Computed values

r2SCAN gives an In atom (bonded to 6 O; 3.74 Å from the defect) at two interstitial H from a split H2 (charge 0; as one H on metal and a hydroxyl; the metals nearest to either H are Zn at 1.6 Å, Zn at 2.4 Å, In at 2.5 Å, Zn at 2.6 Å and In at 2.7 Å) in amorphous InZnO_x (In/Zn = 2/1) (remark: not checked against measurements; a learned potential made the glass; with the core hole its sign may differ) an initial-state In 1s core-level binding energy shift relative to the In average in the defect-free film of -0.32 eV and an initial-state contribution to the In 1s binding energy shift, referenced to the same atom with no defect present of -0.08 eV. r2SCAN predicts that an In atom (bonded to 6 O; 2.79 Å from the defect) at an O vacancy holding two H (charge +2; as one H on metal and a hydroxyl; the missing O was bonded to 2 Ga and 1 Zn; nearest metals Ga at 1.6 Å, Zn at 2.7 Å, Ga at 2.8 Å, Ga at 2.8 Å and Ga at 3.1 Å) in a-In–Ga–Zn–O with cation ratio In:Ga:Zn = 1:2:1 (remark: not checked against measurements; a learned potential made the glass; without the cell's charged background, about 0.2 eV higher per unit of positive charge; with the core hole its sign may differ) has an initial-state In 1s core-level binding energy shift relative to the In average in the defect-free film of 0.23 eV and an initial-state contribution to the In 1s binding energy shift, referenced to the same atom with no defect present of 0.54 eV. r2SCAN predicts that an In atom (with a share of the trapped electrons; neighbours O at 2.16, 2.22 and 2.25 Å; H at 2.29 Å; nearest metal Zn at 2.95 Å; 1.82 Å from the defect) at an O vacancy holding one H (charge -1; as H on metal; the missing O was bonded to 3 In and 1 Zn; nearest metals In at 1.8 Å, In at 2.2 Å, Zn at 2.2 Å, In at 2.3 Å and Zn at 3.7 Å) in a-In–Ga–Zn–O with cation ratio In:Ga:Zn = 2:1:2 (remark: not checked against measurements; a learned potential made the glass; it may ionize in a larger cell; metals trap two of the electrons, and in HSE06 such forms are almost never as stable as charge +1; without the cell's charged background, about 0.2 eV higher per unit of positive charge; with the core hole its sign may differ) has an initial-state In 1s core-level binding energy shift relative to the In average in the defect-free film of 0.29 eV and an initial-state contribution to the In 1s binding energy shift, referenced to the same atom with no defect present of 0.07 eV. r2SCAN gives an In atom (with a share of the trapped electrons; neighbours O at 2.08, 2.10, 2.13 and 2.30 Å; nearest metal In at 2.94 Å; 3.59 Å from the defect) at interstitial H (charge -1; as a hydroxyl; nearest metals Zn at 2.3 Å, Zn at 2.4 Å, In at 2.5 Å, Zn at 2.7 Å and Ga at 2.8 Å) in a-In–Ga–Zn–O with cation ratio In:Ga:Zn = 5:1:3 (remark: not checked against measurements; a learned potential made the glass; the structure isn't a minimum in HSE06; it may ionize in a larger cell; metals trap two of the electrons, and in HSE06 such forms are almost never as stable as charge +1; includes a lasting rearrangement of the glass; without the cell's charged background, about 0.2 eV higher per unit of positive charge; with the core hole its sign may differ) an initial-state In 1s core-level binding energy shift relative to the In average in the defect-free film of -0.10 eV and an initial-state contribution to the In 1s binding energy shift, referenced to the same atom with no defect present of 0.23 eV. r2SCAN predicts that an In atom (bonded to 5 O and 1 H; to 5 O without the defect; 1.89 Å from the defect) at interstitial H (charge -1; as H on metal; nearest metals Zn at 1.8 Å, In at 1.9 Å, In at 2.3 Å, Zn at 2.8 Å and Zn at 3.2 Å) in amorphous In-Zn oxide (In:Zn = 1:2) (remark: not checked against measurements; a learned potential made the glass; usually not the lowest form at this charge; includes a lasting rearrangement of the glass; without the cell's charged background, about 0.2 eV higher per unit of positive charge; with the core hole its sign may differ) has an initial-state In 1s core-level binding energy shift relative to the In average in the defect-free film of 0.06 eV and an initial-state contribution to the In 1s binding energy shift, referenced to the same atom with no defect present of -0.10 eV. r2SCAN gives an In atom (bonded to 5 O; 3.39 Å from the defect) at an O vacancy holding one H (charge +1; as H on metal; the missing O was bonded to 2 In and 2 Zn; nearest metals Zn at 1.7 Å, Zn at 1.8 Å, In at 2.5 Å, In at 2.7 Å and Zn at 3.6 Å) in a-In–Ga–Zn–O with cation ratio In:Ga:Zn = 3:1:1 (remark: not checked against measurements; a learned potential made the glass; without the cell's charged background, about 0.2 eV higher per unit of positive charge; with the core hole its sign may differ) an initial-state In 1s core-level binding energy shift relative to the In average in the defect-free film of 0.09 eV and an initial-state contribution to the In 1s binding energy shift, referenced to the same atom with no defect present of 0.08 eV. r2SCAN predicts that an In atom (with a share of the trapped electrons; neighbours O at 2.06, 2.15 and 2.15 Å; nearest metal In at 2.74 Å; 4.9 Å from the defect) at interstitial H (charge -1; as a hydroxyl; nearest metals Zn at 2.5 Å, In at 2.5 Å, In at 2.7 Å, In at 2.8 Å and In at 3.0 Å) in a-In–Ga–Zn–O with cation ratio In:Ga:Zn = 4:1:1 (remark: not checked against measurements; a learned potential made the glass; metals trap two of the electrons, and in HSE06 such forms are almost never as stable as charge +1; includes a lasting rearrangement of the glass; without the cell's charged background, about 0.2 eV higher per unit of positive charge; with the core hole its sign may differ) has an initial-state In 1s core-level binding energy shift relative to the In average in the defect-free film of 0.45 eV and an initial-state contribution to the In 1s binding energy shift, referenced to the same atom with no defect present of 0.86 eV. r2SCAN predicts that an In atom (bonded to 5 O; 3.77 Å from the defect) at an O vacancy (charge +2; the missing O was bonded to 2 Ga and 2 Zn; nearest metals Ga at 2.1 Å, Zn at 2.2 Å, Zn at 2.3 Å, Ga at 2.4 Å and In at 3.4 Å) in a-InGaZnO₄ (cooling rate 3 K/ps) (remark: not checked against measurements; a learned potential made the glass; without the cell's charged background, about 0.2 eV higher per unit of positive charge; with the core hole its sign may differ) has an initial-state In 1s core-level binding energy shift relative to the In average in the defect-free film of -0.12 eV and an initial-state contribution to the In 1s binding energy shift, referenced to the same atom with no defect present of -0.08 eV.